DFT results

At the GGA-PBEsol level, the (010) face of ordered Ta<sub>0.5</sub>Nb<sub>0.5</sub>As<sub>0.5</sub>P<sub>0.5</sub> (space group Imm2) (thickness t = 6.9 Å) (remark: doubtful: it includes the strain energy of another functional's geometry) shows a surface energy γ of 2.7 J/m².
According to r2SCAN+rVV10, the (100) face of PtIrGe<sub>2</sub> (space group Pmn2<sub>1</sub>) (thickness t = 7.4 Å) has a surface energy γ of 1.9 J/m².
According to SevenNet-l3i5 (machine-learned potential), the (11-20) face of NbZrC<sub>2</sub> (space group R-3m) (thickness t = 6.5 Å) has a surface energy γ of 2.6 J/m².
According to GGA-PBEsol, a neutral Br vacancy in B1 caesium bromide (cell size N<sub>atoms</sub> = 32) has a total spin magnetic moment of the cell of 0.998 μB and a maximum local spin moment of 0.010 μB.
According to PBE+D3(BJ), a sheet of As2Se3 (space group C2/m) (1 layer) has a cleaving energy of 0.5 J/m².
According to rev-vdW-DF2, a two-dimensional (2D) nanosheet of WS<sub>2</sub> (tungsten(IV) sulfide) (space group P6<sub>3</sub>/mmc) (3-layer slab) has a hole conductivity effective mass (directional harmonic mean) of 0.683 m₀.
According to MEAM (force field), the (110) face of TiN (titanium(III) nitride) (thickness t = 7.5 Å) has a surface energy γ of 2.6 J/m².
According to PET-OMat-S (machine-learned potential), CdSnSb2 (space group P3m1) has a frequency of the lowest Γ-point optical mode (negative values denote imaginary frequencies) of 24.23 1/cm.
According to MACE-MPA-0 (machine-learned potential), VNbTa<sub>2</sub>O<sub>10</sub> (space group Pm) has a mean atomic volume of 17 Å3/atom.
At the GGA-PBEsol level, the (001) face of Sn (elemental tin) (space group Cmce) (thickness t = 9.7 Å) (remark: doubtful) shows an average DOS within approximately ±0.2 eV of the Fermi level of 0.553 states/eV per atom.
At the LDA level, a two-dimensional (2D) nanosheet of Sc<sub>2</sub>Ge<sub>2</sub>S<sub>5</sub> (space group P-3m1) (2-layer slab) shows an E<sub>vac</sub> − E<sub>CBM</sub> of 5.3 eV.
According to PET-OMAD-S (machine-learned potential), SnCs<sub>4</sub>Te<sub>3</sub>S (space group R3m) has a bulk modulus B<sub>0</sub> of 11 GPa.